MgLa$_2$FeO$_6$ [C2/m] | DFT-PBEsol | volume: 11.3 Å³ per atom
baddeleyite-type TiO2 [P21/c] | GLLB-SC (remark: doubtful) | mean electron effective mass: 2.55 electron masses [expt.: TiO2 (anatase, I41/amd): electron mass 1 m_e (single crystal)]